Q: What does scalar-relativistic Hartree-Fock give for the isolated neutral Pt–Au diatomic system (lowest electronic state found, relative to the separate atoms) (remark: not checked against measurements)?
A: The pair potential V(r) at r = 0.45 Å is 8073.1 eV, the pair potential V(r) at r = 0.5 Å is 5591.2 eV, the pair potential V(r) at r = 0.6 Å is 2889.8 eV, the pair potential V(r) at r = 0.7 Å is 1611.7 eV, the pair potential V(r) at r = 0.8 Å is 937.3 eV and the pair potential V(r) at r = 0.9 Å is 562.2 eV.

Task: estimate the scalar-relativistic Hartree-Fock result for an isolated pair of neutral Se and Ag atoms (lowest electronic state found, relative to the separate atoms) (remark: not checked against measurements).
Answer: pair potential V(r) at r = 2.2 Å -0.445 eV